{"compound": "K4Ni3O6", "space_group": "C2/m, no. 12", "method": "r2SCAN meta-GGA", "formation energy [eV/atom]": -1.4}
{"compound": "CsTlO2", "space_group": "R-3m, no. 166", "method": "PBEsol, Reuss's bound at 300 K", "Reuss bulk modulus at 300 K by PBEsol [GPa]": 72.2}
{"compound": "Ba2NiRhO6", "space_group": "Fm-3m, no. 225", "method": "HSE06 hybrid DFT", "calculated band gap [eV]": 1.1}
{"compound": "LaRhSn2", "space_group": "Cmcm, no. 63", "method": "r2SCAN meta-GGA", "density [g/cm³]": 7.98, "energy above competing phases [meV/atom]": -16, "cohesive energy [eV/atom]": 4.82, "states at Fermi level [per eV per atom]": 0.45}
{"compound": "Li2TmScO4", "space_group": "R-3m", "method": "r2SCAN meta-GGA", "remark": "4f moments left out", "magnetic moment [μB/atom]": 0.0}
{"compound": "SrMgZn", "space_group": "Pnma", "method": "DFT (PBE)", "shear modulus [GPa]": 12, "Young's modulus [GPa]": 32}
{"compound": "Tl2ZnBr4", "space_group": "P4_2/mcm, no. 132", "method": "r2SCAN+rVV10", "magnetic moment [μB/atom]": 0.0}
{"compound": "Na3MgAsS", "space_group": "P2_1/m, no. 11", "method": "HSE06 hybrid DFT", "calculated band gap [eV]": 1.7}